DFT results

1. Ag8SbAsP (C2): r2SCAN meta-GGA mean distance from P to its 8 nearest neighbours 2.640 Å, mean distance from As to its 8 nearest neighbours 2.708 Å
2. GeHgK2Se4 (I-42m, No. 121): BLYP (remark: doubtful) hole mass (harmonic mean over directions) 1.081 m_e
3. ordered BaCaSnAs1.5P0.5 (Cm, No. 8): DFT (PBEsol) volume 28.9 Å³ per atom
4. AgGaSc (P-62m, No. 189): mBEEF density of states within about 0.2 eV of the Fermi level 0.355 states/eV per atom
5. Lu3Sc3Se4S4 (P-1): MACE-MPA-0 (machine-learned potential) formation energy -1.89 eV per atom
6. AuLaO3 (P2_1/m, No. 11), (1 0 0) slab, 11.4 Å film: DFT (PBEsol) surface energy 0.62 J/m²
7. RhSn4 (I41/acd), (110) surface, 6.6 Å film: HSE03 work function 4.39 eV
8. Hf5Sb2Sn (C2/c, No. 15), Ge-on-Sn substitution, 1 in 4: HSE06 hybrid DFT substitution energy -0.84 eV